Calculated properties

- Ba2YMoO6 in P21/c: r2SCAN+U fully spin-polarised energy range at the top of the valence band 1.68 eV, onset of opposite-spin states above the bottom of the conduction band 0.53 eV
- LaUPu<sub>2</sub>O<sub>8</sub> in Pmmm: r2SCAN+U nearest-neighbour U–O distance 2.20 Å, nearest-neighbour Pu–O distance 2.29 Å, nearest-neighbour La–O distance 2.46 Å
- Ba<sub>3</sub>CrN<sub>4</sub> in Pbca: r2SCAN EFG V<sub>zz</sub> (Cr) -1.12 ×10²¹ V/m², asymmetry parameter η of the Cr EFG tensor 0.68, modulus of the chromium nuclear quadrupole coupling e²Qq/h 4.07 MHz, highest nuclear quadrupole resonance frequency of chromium 2.19 MHz
- Sc5Mo2C7 in Cmmm: r2SCAN (remark: metallic, and in good metals electrons carry most of the heat) B/G 1.72, longitudinal sound velocity v<sub>L</sub> 8.10 km/s, transverse elastic wave velocity v<sub>t</sub> 4.63 km/s, Debye velocity 5.15 km/s, θ<sub>D</sub> 659 K, lower limit of lattice thermal conductivity 1.8 W/(m K)
- Rh<sub>2</sub>ZnSn in P4/mmm: r2SCAN occupation n_5p per Sn atom 2.7, occupied Sn 5p band center relative to the Fermi level -4.66 eV
- CsAlP2Se2S5 in C2: r2SCAN+rVV10 effective mass of holes in a direction inclined at 2° to [101] 0.57 m_0, m*<sub>h</sub>,b 0.85 m_0, effective mass of holes in a direction inclined at 17° to [10−1] 6.9 m_0
- EuIrAgH<sub>6</sub> in F-43m: r2SCAN shifted to the HSE06 gap static index of refraction (electronic only) 2.44, clamped-ion dielectric permittivity ε(∞) 5.96, index of refraction at 589 nm 2.46, optical absorption edge at 1 μm⁻¹ (direct transitions only) 1.74 eV, calculated absorption onset relative to the band gap 0.01 eV, optical absorption edge at 10 μm⁻¹ (direct transitions only) 1.77 eV
- LaMnRu in Imma: r2SCAN occupation n_5d per La atom 2.5, occupied La 5d band center relative to the Fermi level -2.27 eV, occupation n_4f per La atom 0.2, occupied La 4f band center relative to the Fermi level -1.60 eV, occupation n_3d per Mn atom 5.4, occupied Mn 3d band center relative to the Fermi level -3.21 eV
- ordered CoSn<sub>0.5</sub>Ge<sub>0.5</sub> in P2<sub>1</sub>/c: r2SCAN mean imaginary part of the interband dielectric function from 800 to 2500 nm 27
- Sr<sub>3</sub>Mg<sub>2</sub>Cu<sub>4</sub> in C2/m: r2SCAN mean atomic volume 24.8 Å³/atom
- NiMnTeS in R3m: r2SCAN+rVV10 average atomic basin volume of nickel from Bader analysis 13.0 Å3, average atomic basin volume of manganese from Bader analysis 12.0 Å3, average atomic basin volume of tellurium from Bader analysis 30.9 Å3, average atomic basin volume of sulfur from Bader analysis 26.4 Å3
- C15H12Br2N2O3 in Cc: r2SCAN+rVV10 nearest-neighbour C–Br distance 1.89 Å